Task: estimate the r2SCAN meta-GGA result for Na on ZnSe(001).
Answer: γ$_{int}$ -2.37 J/m²

Q: What does r2SCAN meta-GGA give for the Y$_3$Si$_5$–InAs (001) interface?
A: The γ$_{int}$ is 0.518 J/m².